First-principles data

r2SCAN+rVV10 gives Mg2MnI3Br3 (P1) a mean distance from Br to its 3 nearest neighbours of 2.701 Å.

r2SCAN+rVV10 gives SrGe2IBr5 (Cm) a mean distance from Br to its 3 nearest neighbours of 2.902 Å and a mean distance from I to its 3 nearest neighbours of 3.070 Å.

HSE06+D3 gives Y6C3BrCl5 (Cm) a mean distance from Br to its 3 nearest neighbours of 2.888 Å and a mean distance from Cl to its 3 nearest neighbours of 2.745 Å.